Calculated properties

Compound  Symmetry  Case  Method  Remark  Result
(2×1) phase of H-covered Si(001)  -  reaction SnCl4(g) + H* → SnCl3* + HCl(g) (exchange with a surface group; the two bonds swap partners) at a surface Ge atom next to Ge, periodic surface cell, 2.36 nm²  transition-state theory on ωB97M-V//r2SCAN+rVV10  not checked against measurements; other bonds change too  log10 of the rate constant of crossing the barrier in s⁻¹ (from the adsorbed state, 800 °C) 7.0; log10 of the rate constant of crossing the barrier in s⁻¹ (from the adsorbed state, 1000 °C) 8.0
Sn(NMe2)4 adsorbed on Mo(110), with half a layer of O in threefold hollows (2×1)  -  undissociated, 0.89 molecules/nm²  r2SCAN+rVV10  not checked against measurements  adsorption energy (negative if bound) -2.90 eV
Si(100)-(2×1):H with one H per dimer atom  -  PH3 adsorbed, simulation cell cross-section 1.18 nm²  r2SCAN+rVV10  not checked against measurements  molecular adsorption energy (negative if bound) -0.20 eV
Nb4N3  I4/mmm  dissolved Co, rich limits set by the pure elements or spontaneous vacancies, ignoring other compounds  optB86b-vdW on r2SCAN geometries  the same calculation in r2SCAN missed its lab check; this route is in doubt  equilibrium activation energy of diffusion by Nb vacancies, from its most stable site (Nb-rich) 5.30 eV; equilibrium activation energy of diffusion by Nb vacancies, from its most stable site (N-rich) 2.86 eV